First-principles data

TiTaWAl (Pmmm)
functional: HSE06
remark: without LO-TO splitting
highest zone-center phonon: 358 cm⁻¹

Nb2AuC (R3m)
functional: PBEsol
remark: without LO-TO splitting
highest zone-center phonon: 667 cm⁻¹